DFT results

| Formula | Space group | Theory | Result |
|---|---|---|---|
| GaIn<sub>3</sub>Ca<sub>2</sub>Te<sub>8</sub> | Pm | evGW0@r²SCAN | calculated band gap 1.68 eV |
| Co<sub>5</sub>TiS<sub>6</sub> | P-31m | PBEsol+SOC | density of states within about 0.4 eV of the Fermi level 0.882 states/eV per atom |
| SnMgN<sub>2</sub> | I-42d | DFT-r2SCAN | shear modulus (Hill average) 65.03 GPa; Young's modulus (Hill average) 168.2 GPa; elastic constant C11 177.3 GPa; elastic constant C12 108.0 GPa; elastic constant C13 115.7 GPa |
| ZrGaAl2 | I4/mmm | vdW-DF3-opt1 | energy of formation -0.52 eV per atom |